[r2SCAN+SOC] orthorhombic Cu3VSe2S2 [Cmm2], electrons (remark: The undoped crystal's own electrons and holes change the coefficient by 10 μV/K or more up to 10¹⁹ per cm³ at 900 K, and the second set's often at heavier doping and lower temperature too. Those values, of which some even have their sign reversed, hang on the gap, and on giving electrons and holes the same relaxation time. r2SCAN usually makes a gap too narrow. HSE06 gives these bands a gap of 1.77 eV): Seebeck coefficient at 900 K (doping 1e+18 per cm³) = 178 μV/K, Seebeck coefficient at 900 K (doping 1e+19 per cm³) = -566 μV/K, Seebeck coefficient at 900 K (doping 1e+20 per cm³) = -426 μV/K, Seebeck coefficient at 900 K (doping 1e+21 per cm³) = -233 μV/K